DFT results

| Crystal | Symmetry | System | Functional | Remark | Result |
|---|---|---|---|---|---|
| Ge3S2Te4 | P3m1 | 2 GPa | N12-SX | - | density of states N(E) averaged over approximately E_F ± 0.2 eV 0.469 states/eV per atom |
| Pt2In | P63/mmc | at 15 GPa | r2SCAN | - | V/N 15.8 Å³/atom |
| MnPtPd2 | P4/mmm | - | PBEsol | - | net spin moment 1.04 μ_B/atom |
| YInRu2O7 | Imma | - | v2-sregTM | not the ground state | calculated band-gap energy 0.00 eV |